First-principles data

Q: What does HSE06 give for Co2Ni3Pt5Cu6 (P1) (P1 site ordering, fraction of unlike pairs = 62%) (remark: doubtful: it includes the strain energy of another functional's geometry)?
A: The total energy minus that of the P1 configuration in which 59% of pairs are unlike is 9.625 meV atom⁻¹.